Simulation summary

Cr2SnS4 (P2/m) by HSE -> calculated energy band gap 0.00 eV
LiTiPd2 (Fm-3m) by r²SCAN -> solar absorptivity of a planar surface 41 %, plasmonic FOM (−Re ε/Im ε) at 350 nm 0.00, spectral reflectance at 350 nm 42 %, T_vis (daylight, 10 nm thick film) 23 %, ΔR between polarizations at 350 nm 0 points, middle principal plasma frequency normalised by the highest 1
TaLiNF3 (P1, no. 1) by r2SCAN+D4 -> magnetization M 0.00 Bohr magnetons per atom
ZnMg2AsP (P2/m, no. 10) by r²SCAN -> ρ_calc 3.81 g/cm^3, E_hull (compound itself excluded from the hull) 26 meV/atom, E_coh per atom 2.84 eV per atom
Ga2ZnMo (I4/mmm, no. 139) by r²SCAN -> formation energy -0.16 eV per atom
Mn4KAs3 (R-3m, no. 166) by HSE -> calculated energy band gap 0.55 eV
GeS (P63mc) by r²SCAN (remark: without LO-TO splitting) -> highest phonon wavenumber at q = 0 (without LO–TO splitting) 391 cm^-1
CrBaO3 (P4/mmm, no. 123) by r2SCAN+rVV10 -> max. atomic moment 1.63 μ_B, volume magnetization μ0M 0.00 T, FM stabilisation energy against the most favourable competing order -47 meV per magnetic atom
PaAs (Fm-3m, no. 225) by isotropic Eliashberg theory in PBEsol, with spin-orbit coupling -> superconducting transition temperature from isotropic Eliashberg theory including spin-orbit coupling 0.0 K
InFeZnO4 (R3m, no. 160) by r²SCAN -> ρ_calc 6.03 g/cm^3, E_hull (compound itself excluded from the hull) 10 meV/atom, E_coh per atom 4.56 eV per atom
V5Te4 (C2/m) by r²SCAN -> mean atomic volume 22.4 Å³ per atom
Na2GeBr4 (Fmm2) by r2SCAN+rVV10 -> highest piezoelectric coupling k² for thickness-longitudinal vibration 4.5 %, highest longitudinal piezoelectric charge constant 9.1 pC/N, e33,max 0.36 C/m2, largest transverse piezoelectric stress coefficient e31,f of a film clamped in plane 0.11 C/m2, maximum piezoelectric voltage constant g33 128.6 mV m/N, largest ratio of the squared effective piezoelectric coefficient e31,f to the absolute permittivity 0.2 GPa
CsMgF3 (P63/mmc), temperature: 300 by Boltzmann equation in PET-MAD, on a structure that the potential relaxed and DFT didn't -> proportion of lattice thermal conductivity due to interband phonon tunnelling at 300 K (Boltzmann transport, machine-learned interatomic potential) 6 %, τ_4ph⁻¹/τ_tot⁻¹ for heat-carrying phonons at T = 300 K (machine-learned potential, Boltzmann equation) 29 %, MFP below which phonons contribute 50% of κ_lat at 300 K (ML potential, BTE) 13.9 nm
AlSrSiH (P3m1, no. 156) by r²SCAN -> ρ_calc 3.12 g/cm^3, E_hull (compound itself excluded from the hull) -54 meV/atom, E_coh per atom 3.62 eV per atom
Ga2Nb3 (P4/mbm, no. 127) by GGA-PBEsol -> mean linear thermal expansion coefficient at 300 K (full QHA, PBEsol) 7.4 10⁻⁶/K, PBEsol percentage of the other modes' thermal expansion cancelled at 300 K by phonons that stiffen on expansion 0.0 %, 0 K bulk modulus × (average linear CTE at 300 K)² from PBEsol 9.1 J/(m³ K²)
GaRb2Cl7 (P21/m, no. 11) by HSE (remark: without LO-TO splitting) -> highest phonon wavenumber at q = 0 (without LO–TO splitting) 398 cm^-1
K2NbO4H (Pc, no. 7) by r2SCAN, of the electrons alone, at long wavelengths -> refractive index 1.852, birefringence Δn 0.222
PdRb3F5 (Pnma, no. 62) by r2SCAN+rVV10 -> ρ_calc 4.13 g/cm^3, E_hull (compound itself excluded from the hull) 11 meV/atom, E_coh per atom 3.76 eV per atom
InTe (C2/m) by r2SCAN+rVV10 -> calculated Eg (freestanding monolayer) 1.55 eV
GeSbSe2Br (R3m, no. 160) by HSE -> calculated energy band gap 0.74 eV
In3Mg (Pm-3m, no. 221) by r²SCAN -> ρ_calc 6.29 g/cm^3, E_hull (compound itself excluded from the hull) 17 meV/atom, total density of states (TDOS) at EF 0.32 per eV per atom
Th5Sb4 (P63/mcm) by GGA-PBEsol -> mean linear thermal expansion coefficient at 300 K (full QHA, PBEsol) 9.9 10⁻⁶/K, PBEsol percentage of the other modes' thermal expansion cancelled at 300 K by phonons that stiffen on expansion 0.0 %, mismatch of mean αL(300–1000 K) with 8 × 10⁻⁶ K⁻¹ (DFT-PBEsol) 1.8 10⁻⁶/K
SrGe2O5 (P-1, no. 2) by r²SCAN -> mean atomic volume 12.0 Å³ per atom
ordered Ge0.25Si0.75O2 (C2, no. 5) by r²SCAN -> formation energy -2.69 eV per atom
laitakarite (Bi4Se3) (R-3m) by optB86b-vdW -> ρ_calc 8.35 g/cm^3, E_hull (compound itself excluded from the hull) 0 meV/atom, total density of states (TDOS) at EF 0.06 per eV per atom
CrSeBr (Pmmn, no. 59) by HSE -> calculated energy band gap 1.06 eV
Au3Ca2Sb (Pmm2, no. 25) by r²SCAN -> ρ_calc 9.43 g/cm^3, E_hull (compound itself excluded from the hull) 47 meV/atom, E_coh per atom 3.62 eV per atom, total density of states (TDOS) at EF 0.35 per eV per atom
CdLuCsTe3 (Cmcm, no. 63) by r2SCAN+rVV10 -> mh* along the heaviest direction 2.58 m_e, splitting between the top two valence bands at the VBM 0.12 eV, smallest vertical gap to the next band up among states near the conduction band edge 0.26 eV, minimum splitting between the top two valence bands near the VBM 0.06 eV
ThGeTe (Imm2, no. 44) by r2SCAN+rVV10 -> ρ_calc 8.82 g/cm^3, E_coh per atom 5.46 eV per atom, total density of states (TDOS) at EF 0.065 per eV per atom [experimental value: ThGeTe (tetragonal): density = 8.97 g/cm³ (powder, X-ray density)]
Lu2O2Te (I4/mmm) by HSE -> calculated energy band gap 1.24 eV
HfSBr2 (Immm, no. 71) by r2SCAN+rVV10 -> formation energy -1.46 eV per atom
Na2CdSiO4 (Pmn21) by r2SCAN, of the electrons alone, at long wavelengths -> refractive index 1.668, birefringence Δn 0.115